Calculated properties

Compound & Symmetry & Case & Theory & Remark & Result \\
\hline
Ir3RuCu2 & P4mm, No. 99 & - & SevenNet-l3i5 (machine-learned potential) & without LO-TO splitting & top optical phonon 229 cm-1 \\
La2CoNiC & P4/mmm, No. 123 & - & MACE-MPA-0 (machine-learned potential) & - & shear modulus (Hill average) 23.53 GPa; Young's modulus (Hill average) 65.00 GPa; elastic constant C11 153.4 GPa; elastic constant C12 66.91 GPa; elastic constant C13 33.85 GPa; elastic constant C33 250.3 GPa \\
SnSi2O6 & C222, No. 21 & P2 chemical order, 33% hetero-pairs & rigid-ion Morse (force field) & doubtful: a label or description may not fit the structure that was computed & energy relative to the C222 order with 67% unlike pairs 30.70 meV/atom \\
Sc5Ag4Al & P4/mmm, No. 123 & (100) biaxial strain, ε = -0.75% & hybrid DFT (HSE06) & - & calculated band gap 0.0 eV \\
LaAlS3 & Pm-3m, No. 221 & - & DFT (r2SCAN) & - & density 4.301 g/cm³; mean distance to the nearest neighbour 2.523 Å; lattice constant a 4.660 Å; mean distance from the S site to its 2 nearest neighbours 2.330 Å \\
Ba4Mg4AlGa3 & I4mm, No. 107 & - & MS0 & - & calculated band gap 0.0 eV \\
Ca3Mg6Sb2PAs3 & P31m & - & BEEF-vdW & - & hole mass (harmonic mean over directions) 0.264 m_e \\
MoRu4Co3 & Cmm2, No. 35 & - & DFT (PBEsol) & - & calculated band gap 0.0 eV \\